When a neutral arsenic vacancy (next to 3 Hf and 3 Zr) in Hf3ZrSb2As2 [No. 156] (32-atom cell, from the pure elements) is calculated with PET-OMat-S (machine-learned potential), the E_f is 3.8 eV.
We ran HISS on a (110)-oriented surface of RbNa2Bi intermetallic [No. 225] (8.5 Å film) and found that its calculated Eg is 0.3 eV.